Simulation summary

crystal  space group  theory  result
Ag1 Au3 Pd2  No. 70  DFT (r2SCAN)  elastic constant (C11) 227 GPa; elastic constant (C12) 139 GPa; elastic constant (C13) 105 GPa; elastic constant (C22) 189 GPa; elastic constant (C23) 139 GPa; elastic constant (C33) 225 GPa
potassium yttrium polyphosphate  No. 15  DFT (r2SCAN)  elastic constant (C11) 95.8 GPa; elastic constant (C12) 2.4 GPa; elastic constant (C13) 14.7 GPa; elastic constant (C22) 65.7 GPa; elastic constant (C23) 25.9 GPa; elastic constant (C33) 107 GPa
Al2 Ge2 Sr3  No. 71  DFT (r2SCAN)  elastic constant (C11) 115 GPa; elastic constant (C12) 15.7 GPa; elastic constant (C13) 20.2 GPa; elastic constant (C22) 77.3 GPa; elastic constant (C23) 22.9 GPa; elastic constant (C33) 91.9 GPa
Mn4 Sn7 Tm4  No. 139  DFT (r2SCAN)  elastic constant (C11) 143 GPa; elastic constant (C12) 47.4 GPa; elastic constant (C13) 31.2 GPa; elastic constant (C33) 133 GPa; elastic constant (C44) 42.9 GPa; elastic constant (C66) 51.0 GPa